Simulation summary

When GdZnGaGe$_2$ (P3m1, No. 156) is calculated with r²SCAN (remark: the magnetic order is undecided), the net magnetic moment is 1.40 μB per atom.

When Cs7RbPd4I24 (Fmm2) is calculated with HSEsol, the calculated band gap is 1.38 eV.